First-principles data

monoclinic HfO2, interstitial Mo (Mo_i), charge +3, spin 1/2, about C1 symmetry, nucleus: Hf with 7 O at 2.06 to 2.21 Å, 2.89 Å from the atom with the most spin by r2SCAN on HSE06 geometries (remark: hardly checked against measurements for such a metal; the isotropic part lacks core polarization) -> isotropic hyperfine coupling constant of ¹⁷⁷Hf -9.67 MHz, axial part (A∥ − A_iso)/2 of the ¹⁷⁷Hf hyperfine tensor 2.13 MHz